Simulation summary

| formula | space group | case | theory | remark | result |
|---|---|---|---|---|---|
| trigonal W2InLuO8 | P-3m1 | lattice fixed to that of ScInW2O8 | r²SCAN | - | calculated Eg 3.55 eV |
| rhombohedral AgSc3Lu2Se8 | R3m | - | GGA-PBEsol | - | C13 50.48 GPa; C33 97.74 GPa; C44 12.47 GPa; Hill-averaged Poisson ratio 0.391; vL (polycrystal) 3.817 km s⁻¹; vt (polycrystal) 1.613 km s⁻¹ |
| trigonal In4P3Sb | P3m1 | - | rMS-RPBEl | - | volume 28.5 Å3/atom |
| trigonal Hf3GeSn2 | P3m1 | - | GGA-PBEsol | - | minimum optical phonon frequency ω_min at the Γ point (imaginary modes negative) 18.51 cm^-1 |
| Na2AgRhCl6 | R3 | - | mBEEF | doubtful: it includes the strain energy of another functional's geometry | formation energy per atom -1.30 eV/atom |
| monoclinic HgZnCd2Be2S6 | Cm | sheared by +1.5% between the [100] and [010] axes | HSE | - | calculated lowest direct bandgap 2.354 eV |
| rhombohedral TlCdPSe | R3m | - | GAM | - | bulk modulus B0 38 GPa |
| orthorhombic GaLa3Mg2 | Cmmm | - | r²SCAN | - | resistivity ρ at 300 K 158.2 μΩ-cm |
| Li4AuI2Cl | P2/m | - | HISS | - | calculated lowest direct bandgap 2.514 eV |
| trigonal Sn3Ge2Si3 | P3m1 | pressure: 1 GPa | HISS | - | volume 25.2 Å3/atom |
| orthorhombic MgCa3O4 | Cmmm | uniaxial strain ε = +1.6% along [001] | BEEF-vdW | - | calculated Eg 4.07 eV |
| hexagonal Ti3Zr3Ge2P | P-62m | - | PBEsol+DMFT | - | largest lasting magnetic moment of any d shell in the paramagnetic regime 0.093 μ_B; largest instantaneous d-shell magnetic moment 1.630 μ_B; quasiparticle mass renormalization 1.096 |
| Ti6Se5O | P-62m | - | GGA-PBEsol | - | bulk modulus B0 139 GPa |
| cubic lithium nitride (Li3N) | Pm-3m | uniaxial strain ε = +3% along [001] | DFT-LDA | - | strain-induced change in total energy 4.463 meV per atom; tension-positive uniaxial stress 3.202 GPa |
| tetragonal PtMn2Ge | P4/mmm | uniaxial strain ε = -2.4% along [100] | HSE | - | minimum optical phonon frequency ω_min at the Γ point (imaginary modes negative) 85.97 cm^-1 |
| monoclinic Al2Se5 | C2/m | uniaxial strain ε = -1% along [010] | SevenNet-0+D3(BJ) (machine-learned potential) | - | minimum optical phonon frequency ω_min at the Γ point (imaginary modes negative) -110.2 cm^-1 |